| Compound | Symmetry | System | Method | Remark | Result |
|---|---|---|---|---|---|
| amorphous In-Ga mixed oxide with a molar In-to-Ga ratio of 1:5 | - | O atom (neighbours Ga at 1.83 Å (which has 4 O), Ga at 1.88 Å (4 O), Ga at 2.14 Å (5 O)), defect-free, melt-quenched sample 2, broadened by 1 eV, energy scale aligned to the experimental peak of ZnO | r2SCAN with half a core hole | not checked against measurements; a learned potential made the glass | absolute height of the 1st of 2 peaks in the oxygen K-edge absorption spectrum 1.16 Mb; O K-edge XAS intensity at the top of peak 2 of 2 (as a cross section) 0.99 Mb |
| elementary step CH2CHCH* + O* → CHCHCH* + OH* on Ir(100) | - | - | RPBE//rev-vdW-DF2 | not checked against measurements | ΔE of reaction with adsorbates at infinite separation -0.61 eV |
| Si(110), with one H on each top Si atom | - | etch step (*Si)(*SiH)2SiH + I(g) → (*Si)(*SiH)2Si• + HI(g) (I• taking H), 1.25 nm² cell | HSE06-D3(BJ)//r2SCAN+rVV10 with a ωB97M-V cluster correction | r2SCAN+rVV10 missed its lab check on barriers; a barrierless path may exist; no saddle was found; semilocal DFT tends to lower or remove radicals' barriers | intrinsic activation barrier (referenced to the adsorbed reactants) 0.55 eV |
| interstitial H near the interface of pseudomorphic Ge on Si(001) | - | 4.1 Å on the Si side of interface 1, coordinated by 2 Si at charge +1 and by 1 Si at charge -1 | HSE06 | one site in one model; one charge is only metastable; its depth differs with its charge; this method missed its lab check; includes rebonding | vertical charge transition level above the Ge VBM (charge 0 → +1) -0.08 eV; relaxation energy after the vertical transition from charge 0 to +1 0.06 eV; configuration-coordinate difference ΔQ between the +1 and 0 charge states 6.2 amu^½ Å |
| bixbyite In2O3 | - | N_O-Zn_In complex, charge +3, spin 1/2, on the In site with 6 O at a mean 2.19 Å, about C1 symmetry, nucleus: In with 5 O at 2.07 to 2.17 Å, 3.69 Å from the atom with the most spin | DD-PBE0 on HSE06 geometries | - | spin density integrated over the atom's Voronoi cell 0.001 electrons |
| 5-atom zinc nucleus on the clean MgO(100) surface | - | no reaction with the surface | rev-vdW-DF2 | the same calculation in r2SCAN+rVV10 missed its lab check; a larger cell may hold a lower, longer shape | energy difference between heaped or upright and flat-lying structures (former minus latter) -0.15 eV |
| the reaction SiH2I2* → SiH2I* + I* on Si-terminated MnP-type RhSi(011) (axes b < a < c) precovered with 10.1 F per nm² | - | 1.58 nm² cell | rev-vdW-DF2 | this method missed its lab check on clean surfaces' barriers; the surface itself rearranges; the layer rearranges into a lower form than its reference; the layer has a lower arrangement that the search missed; the barrier may be too high, as the path starts above the reactants' lowest state; counts from the reactant's rearranged layer; the top may be too high, as its layer is in a higher form than the reactant's; may include a further rebuilding of the surface | energy barrier for the surface reaction from the adsorbed initial state 3.14 eV |
| the aqueous oxidation of the Si-Si bond of SiH(OH)2-SiH3 (a cluster model of silicon) by H2O2 with HCl | - | 3 further explicit waters, etchant at 1 mol/L, its parts already together, multistep oxidation | LC-ωPBE-D3(BJ)/SMD//B3LYP-D4 | this method missed its lab check | ΔG‡ at 25 °C (maximum rise in G from the reactants or any prior minimum) 111.7 kJ/mol; decadic logarithm of the Eyring–Polanyi rate per bond in s⁻¹ at 25 °C with the pre-formed etchant complex at 1 mol dm⁻³ -6.8 |
| amorphous In-Zn oxide (In:Zn = 5:1) | - | O atom (bonded to 3 In and 1 Zn; 3.70 Å from the defect) at an O vacancy (charge +2; the missing O was bonded to 2 In and 2 Zn; nearest metals Zn at 2.3 Å, In at 2.4 Å, In at 2.4 Å, Zn at 2.7 Å and In at 3.8 Å) | LAK on r2SCAN geometries | such values missed their lab check; a learned potential made the glass; the sign means little, as η is near 1 | NQCC C_Q for ¹⁷O -2.89 MHz |
| Rh | #225 | ruthenium impurity atom on the (111) facet, stepped (332) slab, no reconstruction, step type: B (close-packed, triangular microfacet), terrace width: 12.3 Å, coverage: 1 Ru per 8.0 Å of step, adatom site: terrace hcp | PBEsol | - | z − z(unrelaxed terrace) 1.59 Å; shortest Ru-Rh interatomic distance 2.33 Å |
| amorphous In-Zn mixed oxide with a molar In-to-Zn ratio of 2:1 | - | O atom (bonded to 2 In and 1 Zn; 3.34 Å from the defect) at an O vacancy holding one H (charge +1; as H on metal; the missing O was bonded to 3 In and 1 Zn; nearest metals In at 2.1 Å, In at 2.2 Å, In at 2.5 Å, Zn at 2.7 Å and In at 3.6 Å) | r2SCAN | such values missed their lab check; a learned potential made the glass; includes a lasting rearrangement of the glass | NQCC C_Q for ¹⁷O 4.87 MHz; η (EFG) 0.23 |
| intermetallic PtAl2 | #225 | In diffusing by the vacancy mechanism, substituting for Al, as a complex with a vacant Al site | RPBE on r2SCAN geometries | not checked against measurements; activation energies built on it missed their lab check | barrier to long-range 3D migration 0.89 eV; highest transition-state energy among the impurity hops, referenced to the ground-state impurity–vacancy complex 0.61 eV |
| monoclinic ZrO2 | - | point defect Be_Zr, charge -1, spin 1/2, about C1 symmetry, nucleus: Zr with 7 O at 2.05 to 2.21 Å, 2.2 Å from the atom with the most spin | r2SCAN on HSE06 geometries | this charge is never the stable one | e²qQ/h (⁹¹Zr) -29.5 MHz; spin density integrated over the atom's Voronoi cell -0.015 electrons |
| capacitor at V = 0 (film: wurtzite Al0.67Sc0.33N (0001), both electrodes: TiN (111) with Ti termination) | - | 8 cation planes thick, ordered alloy with zigzag chains of the rarer cation, rock-salt TiN strained to fit the film, single domain, with Al in place of the metal of the electrode's first plane at its top interface, polarized toward the top interface, at the interface that the polarization points toward | r2SCAN+rVV10 | not checked against measurements; the electrode is strained by up to 5.6% | distance along the interface normal from the film's last cations to the 1st electrode layer 2.67 Å; buckling of the first electrode layer 0.02 Å; Bader charge summed over the near half of the electrode, per interface area -3.12 e/nm²; average Bader charge of the film's outermost N atoms -2.23 e; maximum protrusion of film nitrogen beyond the film's outermost cations -0.56 Å |
| otherwise clean GaN(10-10), strained by −1.5% in its plane | - | reaction H* + H* → H2(g) (recombinative desorption) at two bonded surface atoms (Ga-H and N-H), 1.28 nm² cell | r2SCAN+rVV10 | - | net charge of the reacting Ga atom from Bader analysis of the transition state 1.65 e; net charge of the reacting N atom from Bader analysis of the transition state -1.61 e |
| Pd substituting for one Si atom at a depth of 3.3 Å in Ni/Si-terminated NiSi(010) | - | cell edges b₀ < a₀ < c₀ | RPBE on rescaled rev-vdW-DF2 geometries | the same calculation in rev-vdW-DF2 missed its lab check on pure metals | substitution energy of Pd for Si relative to bulk Pd and bulk Si 0.84 eV; energy change on moving the impurity to this site from an equivalent site 5.0 Å below the surface -0.52 eV |